1. AlCl₃ adsorbed on the (100) facet of NiAl with Al as the terminating layer: detailed balance with unit sticking on optB88-vdW//rev-vdW-DF2 (remark: the same calculation in rev-vdW-DF2 missed its lab check on binding energies) lg(k_des/s⁻¹) at T = 200 °C -12.7, lg(k_des/s⁻¹) at T = 300 °C -7.7, lg(k_des/s⁻¹) at T = 400 °C -4.2
2. AlCl3 adsorbed on Al-terminated D023-ZrAl3(110): detailed balance with unit sticking on rev-vdW-DF2 (remark: this method missed its lab check on binding energies) lg(k_des/s⁻¹) at T = 200 °C -6.4, lg(k_des/s⁻¹) at T = 300 °C -2.5, lg(k_des/s⁻¹) at T = 400 °C 0.3